## Ba4AgPd2O6Br2 in I4/mmm
r2SCAN+rVV10 results
elastic shear modulus: 43 GPa
E: 106 GPa

## CsSc13In12Hf5Se36 in P2/m
r2SCAN+rVV10 results
elastic shear modulus: 15 GPa
E: 37 GPa

## KSbS2 in P2/c
PBEsol results
elastic shear modulus: 16 GPa
E: 40 GPa

## BiSbTe3 in P3m1
r2SCAN+rVV10 results
elastic shear modulus: 15 GPa
E: 39 GPa